First-principles data

With PET-OMat-S (machine-learned potential), we obtain for the (11-20) surface of Zr4InSiC2 (space group P-6m2) (6.6 Å film) a γ$_{surf}$ of 1.64 J m-2. Calculations on ErGa (space group Cmcm) with DFT (r2SCAN) yield a magnetic moment of 1.61 μ_B/atom. With DFT (r2SCAN), we obtain for a Ti substitutional on In ($\mathrm{Ti_{In}}$) (4-fold site) in CaMnIn$_4$S$_8$ (space group R3m) (substituted fraction x = 1/8) (remark: not the ground state) a D(E) averaged from about 0.4 eV below to about 0.4 eV above E$_F$ of 0.111 states/eV per atom, a spin polarisation near the Fermi level of 84.49 %, a net magnetic moment of the simulation cell (spin only) of 10.99 μB and a maximum local spin moment of 4.450 μB. With DFT (r2SCAN), we obtain for a (001)-oriented surface of IrAsTe (space group P2$_1$/c) (6.2 Å thin film) a γ$_{surf}$ of 0.96 J m-2. Calculations on a neutral native Al interstitial ($\mathrm{Al_{i}}$) in MgAl$_4$O$_7$ (space group C2/c) (48-site supercell, all Δμ = 0 relative to the elemental phases) with PBEsol+D3 (remark: doubtful: it includes the strain energy of another functional's geometry) yield a formation energy E$_f$ of 3.76 eV. With DFT (LDA), we obtain for VS (space group Pnma) a reflectivity R(λ = 589 nm) of 51.34 %, a real refractive index (589 nm) of 3.137, an optical extinction coefficient at a wavelength of 589 nm of 2.945, a real refractive index (193 nm) of 2.327 and an optical extinction coefficient at a wavelength of 193 nm of 2.147. Calculations on a (101)-oriented surface of L10 AuCu (space group P4/mmm) (6.6 Å thin film) with DFT (r2SCAN) yield a D(E) averaged from about 0.2 eV below to about 0.2 eV above E$_F$ of 0.298 states/eV per atom. Calculations on Pt5S5Se3Te2 (space group P3m1) with r²SCAN+D3(BJ) yield a D(E) averaged from about 0.4 eV below to about 0.4 eV above E$_F$ of 0.248 states/eV per atom.